1. RbMnP₂O₈ [No. 2]: r2SCAN+U formation energy -2.16 eV/atom
2. In₂SrO₄ [No. 227]: r2SCAN bulk modulus 129 GPa
3. Al₂AgLa₂ [No. 12]: r2SCAN computed band gap 0.00 eV
4. Ti₃Sb₂P₆O₂₄ [No. 146]: r2SCAN gap slope with pressure 36.0 meV/GPa, computed gap slope with log volume -1.78 eV, computed least direct gap slope with log volume -1.46 eV, hydrostatic bulk modulus 49.3 GPa
5. MgLa₂N [No. 74]: r2SCAN+rVV10 states at the Fermi level 0.84 per eV per atom
6. AlBa₂F₇ [No. 15]: r2SCAN elastic constant (C46) -6.3 GPa
7. TaCs₂I₂Br₄ [No. 139]: HSE06 computed band gap 0.90 eV
8. La2CoNi3As4 [P-4m2]: r2SCAN resistivity times mean free path along worst axis 45.4 ×10⁻¹⁶ Ω m², spin polarisation of current 30 %